First-principles data

transition-state theory on rev-vdW-DF2//r2SCAN+rVV10 run on wurtzite-structure (B4) CoO(0001) with 5.7 bridging OH per nm², standing in for the native oxide of cobalt, reaction Ru(EtCp)2 → C14H17Ru* + H* (by C-H scission; Ru(EtCp)2 = bis(ethylcyclopentadienyl)ruthenium) at a full inhibitor layer of acetic acid (bound by AcOH + OH* → C2H3O2* + H2O; 5.7 per nm²), 1.40 nm² cell, gas at 10 Pa (remark: not checked against measurements; a higher saddle may lie on the way; the product can fall back, so it assumes a further step that takes 1 s; this method nearly closes the oxide's gap; with estimated vibrations) finished: log10 of the net turnover frequency in s⁻¹ at 150 °C, neglecting competing reactions = -37.0, log10 of the net turnover frequency in s⁻¹ at 250 °C, neglecting competing reactions = -32.7, log10 of the net turnover frequency in s⁻¹ at 350 °C, neglecting competing reactions = -29.7
transition-state theory on r2SCAN+rVV10 run on bare C54-TiSi2(001) slab, reaction MoO2Br2 → MoO2* + Br* + Br* (in which further bonds part too), 1.57 nm² cell, gas at 10 Pa (remark: this method missed its lab check on sticking probabilities; a lower path may exist; includes a rearrangement of the surface; its electronic state is in doubt; other bonds change too; the slab has a lower form) finished: log10 of the net turnover frequency in s⁻¹ at 150 °C, neglecting competing reactions = 4.2, log10 of the net turnover frequency in s⁻¹ at 250 °C, neglecting competing reactions = 4.1, log10 of the net turnover frequency in s⁻¹ at 350 °C, neglecting competing reactions = 4.1, log10 of the net turnover frequency in s⁻¹ at 450 °C, neglecting competing reactions = 4.0
transition-state theory on optB88-vdW//r2SCAN+rVV10 run on Cu(111) (clean surface), reaction Ru(tmm)(CO)3 → Ru(tmm)(CO)2* + CO* (Ru(tmm)(CO)3 = tricarbonyl(trimethylenemethane)ruthenium) at a full inhibitor layer of butylphosphonic acid (bound by BuPO3H2 → PC4H10O3* + ½ H2; 5.4 per nm²), 1.48 nm² cell, gas at 10 Pa (remark: not checked against measurements; a higher saddle may lie on the way; a product has no bond to the surface, and might desorb; a surface atom is drawn up, over an unknown barrier; an unconfirmed saddle; the inhibitors move aside, over an unknown barrier; the product can fall back, so it assumes a further step that takes 1 s; with estimated vibrations) finished: log10 of the net turnover frequency in s⁻¹ at 150 °C, neglecting competing reactions = -36.6, log10 of the net turnover frequency in s⁻¹ at 250 °C, neglecting competing reactions = -32.1, log10 of the net turnover frequency in s⁻¹ at 350 °C, neglecting competing reactions = -29.1
transition-state theory on HSE06-D3(BJ)//r2SCAN+rVV10 run on amorphous WO3 with 4.1 OH/nm² (model of the native oxide on W), reaction Ru(cymene)(chd) → C16H21Ru* + H* (by C-H scission; Ru(cymene)(chd) = (1,3-cyclohexadiene)(p-cymene)ruthenium), 1.46 nm² cell, gas at 10 Pa (remark: r2SCAN+rVV10 missed its lab check on sticking probabilities; a lower path may exist; an electron probably moves on adsorption; its electronic state is in doubt; one patch of a glass that a learned potential made; the adsorbed molecule is an ion; the product can fall back, so it assumes a further step that takes 1 s; with estimated vibrations) finished: log10 of the net turnover frequency in s⁻¹ at 150 °C, neglecting competing reactions = -15.5, log10 of the net turnover frequency in s⁻¹ at 250 °C, neglecting competing reactions = -15.6, log10 of the net turnover frequency in s⁻¹ at 350 °C, neglecting competing reactions = -15.6, log10 of the net turnover frequency in s⁻¹ at 450 °C, neglecting competing reactions = -15.7
transition-state theory on r2SCAN+rVV10 run on Cu2O(100) model of the Cu native oxide, with 5.6 bridging OH sites per nm², reaction O-H* + RuO4 → O* and (RuO4·H)*, 1.43 nm² cell, gas at 10 Pa (remark: this method missed its lab check on sticking probabilities; an electron probably moves on adsorption; its electronic state is in doubt; the product can fall back, so it assumes a further step that takes 1 s) finished: log10 of the net turnover frequency in s⁻¹ at 150 °C, neglecting competing reactions = -7.6, log10 of the net turnover frequency in s⁻¹ at 250 °C, neglecting competing reactions = -6.4, log10 of the net turnover frequency in s⁻¹ at 350 °C, neglecting competing reactions = -5.5, log10 of the net turnover frequency in s⁻¹ at 450 °C, neglecting competing reactions = -4.9
transition-state theory on r2SCAN+rVV10 run on bare W(110), reaction HfCl4 → HfCl3* + Cl* at a full inhibitor layer of methanesulfonic acid (bound by MeSO3H → CH3SO3* + ½ H2; 6.1 per nm²), less one molecule per cell,, 1.48 nm² cell, gas at 10 Pa (remark: not checked against measurements; from a constrained structure, not a true saddle; the inhibitors move aside, over an unknown barrier; the product can fall back, so it assumes a further step that takes 1 s; the top may be a constrained point on the way into the layer; with estimated vibrations) finished: log10 of the net turnover frequency in s⁻¹ at 150 °C, neglecting competing reactions = 1.5, log10 of the net turnover frequency in s⁻¹ at 250 °C, neglecting competing reactions = -1.1, log10 of the net turnover frequency in s⁻¹ at 350 °C, neglecting competing reactions = -3.1
transition-state theory on HSE06-D3(BJ)//r2SCAN+rVV10 run on a-Si3N4 with 4.3 NH2/nm² and 4.3 NH/nm², reaction N-H* + WCl5 → N-WCl4* + HCl at a full inhibitor layer of acetic acid (bound by AcOH + NH2* → C2H3O2* + NH3; 4.3 per nm²), less one molecule per cell,, 1.16 nm² cell, gas at 10 Pa (remark: not checked against measurements; an unconfirmed saddle; its edge-sharing tetrahedra may be unusually reactive; one patch of a glass that a learned potential made; the slab has a lower form; with estimated vibrations) finished: log10 of the net turnover frequency in s⁻¹ at 250 °C, neglecting competing reactions = -1.2, log10 of the net turnover frequency in s⁻¹ at 400 °C, neglecting competing reactions = -1.2, log10 of the net turnover frequency in s⁻¹ at 550 °C, neglecting competing reactions = -1.2
transition-state theory on r2SCAN+rVV10 run on Ru(0001) (clean surface), reaction HfCl4 → HfCl3* + Cl* at a full inhibitor layer of CF3COOH (bound by CF3COOH → C2O2F3* + ½ H2; 6.3 per nm²), 1.57 nm² cell, gas at 10 Pa (remark: not checked against measurements; the inhibitors move aside, over an unknown barrier; with estimated vibrations) finished: log10 of the net turnover frequency in s⁻¹ at 150 °C, neglecting competing reactions = -22.9, log10 of the net turnover frequency in s⁻¹ at 250 °C, neglecting competing reactions = -18.7, log10 of the net turnover frequency in s⁻¹ at 350 °C, neglecting competing reactions = -15.8
transition-state theory on rev-vdW-DF2//r2SCAN+rVV10 run on a-SiO2 with a surface OH coverage of 4.1 per nm², reaction O-H* + HfCl4 → O-HfCl3* + HCl at a full inhibitor layer of bis(dimethylamino)dimethylsilane (bound by SiMe2(NMe2)2 + H* → SiC4H12N* + C2H7N; 2.1 per nm²), 1.45 nm² cell, gas at 10 Pa (remark: not checked against measurements; from a constrained structure, not a true saddle; one patch of a glass that a learned potential made; the slab has a lower form; the top may be a constrained point on the way into the layer; with estimated vibrations) finished: log10 of the net turnover frequency in s⁻¹ at 150 °C, neglecting competing reactions = 2.6, log10 of the net turnover frequency in s⁻¹ at 250 °C, neglecting competing reactions = 1.9, log10 of the net turnover frequency in s⁻¹ at 350 °C, neglecting competing reactions = 1.5
transition-state theory on rev-vdW-DF2//r2SCAN+rVV10 run on Si(100)-(2×1), with one H on each dimer atom, reaction Ru(PhEt)(Et-chd) → Ru(PhEt)* + Et-chd (Ru(PhEt)(Et-chd) = (1-ethyl-1,4-cyclohexadiene)(ethylbenzene)ruthenium), 1.18 nm² cell, gas at 10 Pa (remark: this method missed its lab check on sticking probabilities; a lower path may exist; from a constrained structure, not a true saddle; other bonds change too; with estimated vibrations) finished: log10 of the net turnover frequency in s⁻¹ at 150 °C, neglecting competing reactions = -3.0, log10 of the net turnover frequency in s⁻¹ at 250 °C, neglecting competing reactions = -3.2, log10 of the net turnover frequency in s⁻¹ at 350 °C, neglecting competing reactions = -3.3, log10 of the net turnover frequency in s⁻¹ at 450 °C, neglecting competing reactions = -3.4
transition-state theory on rev-vdW-DF2//r2SCAN+rVV10 run on Mo(110) (clean surface), reaction [C2H5O]* + Mo(CO)6 → [C2H5O]Mo(CO)5* + CO at a full inhibitor layer of ethanol (bound by EtOH → C2H5O* + ½ H2; 5.9 per nm²), 1.54 nm² cell, gas at 10 Pa (remark: not checked against measurements; from a constrained structure, not a true saddle; the separated products may be too high; the top may be a constrained point on the way into the layer; with estimated vibrations) finished: log10 of the net turnover frequency in s⁻¹ at 150 °C, neglecting competing reactions = -23.7, log10 of the net turnover frequency in s⁻¹ at 250 °C, neglecting competing reactions = -19.8, log10 of the net turnover frequency in s⁻¹ at 350 °C, neglecting competing reactions = -17.1
transition-state theory on r2SCAN+rVV10 run on a-HfO2 with a surface OH coverage of 6.7 per nm², reaction O-H* + HfCp2Me2 → O-Hf(C5H5)Me2* + CpH (HfCp2Me2 = bis(cyclopentadienyl)dimethylhafnium) at a full inhibitor layer of trimethoxy(propyl)silane (bound by Si(nPr)(OMe)3 + H* → SiC5H13O2* + CH4O; 2.5 per nm²), 1.19 nm² cell, gas at 10 Pa (remark: not checked against measurements; from a constrained structure, not a true saddle; one patch of a glass that a learned potential made; other bonds change too; the final products' energy is unknown; with estimated vibrations) finished: log10 of the net turnover frequency in s⁻¹ at 150 °C, neglecting competing reactions = -41.1, log10 of the net turnover frequency in s⁻¹ at 250 °C, neglecting competing reactions = -33.8, log10 of the net turnover frequency in s⁻¹ at 350 °C, neglecting competing reactions = -28.8